Computed values

| crystal | space group | theory | volume [Å³ per atom] |
|---|---|---|---|
| orthorhombic YZn2Al intermetallic | Cmcm | DFT-PBEsol | 18.1 |